DFT results

According to the learned potential PET-MAD, at its own relaxed structure and not DFT's, rhombohedral Sr3YGaO6 (space group R-3c) has a volume V after geometry optimisation with a machine-learned force field of 14.19 Å3/atom, an E_f (MLIP energies, MLIP-relaxed geometries) of -3.027 eV/atom and a MLIP energy above competing phases (MLIP-relaxed structures) of 20 meV per atom.

According to the learned potential PET-MAD, at its own relaxed structure and not DFT's, Zr5Ga2Si (space group Cmcm) has a volume V after geometry optimisation with a machine-learned force field of 20.05 Å3/atom, an E_f (MLIP energies, MLIP-relaxed geometries) of -0.698 eV/atom and a MLIP energy above competing phases (MLIP-relaxed structures) of 13 meV per atom.

At the the learned potential PET-MAD, at its own relaxed structure and not DFT's level, Sr2C3 (space group C2/m) shows a volume V after geometry optimisation with a machine-learned force field of 19.58 Å3/atom, an E_f (MLIP energies, MLIP-relaxed geometries) of -0.161 eV/atom and a MLIP energy above competing phases (MLIP-relaxed structures) of -29 meV per atom.

At the the learned potential PET-MAD, at its own relaxed structure and not DFT's level, monoclinic LaCu5Sb (space group P21/m) shows a volume V after geometry optimisation with a machine-learned force field of 17.42 Å3/atom, an E_f (MLIP energies, MLIP-relaxed geometries) of -0.292 eV/atom and a MLIP energy above competing phases (MLIP-relaxed structures) of 139 meV per atom.

At the the learned potential PET-MAD, at its own relaxed structure and not DFT's level, trigonal Hf2BBi2 (space group P-3m1) shows a volume V after geometry optimisation with a machine-learned force field of 24.05 Å3/atom, an E_f (MLIP energies, MLIP-relaxed geometries) of -0.416 eV/atom and a MLIP energy above competing phases (MLIP-relaxed structures) of 67 meV per atom.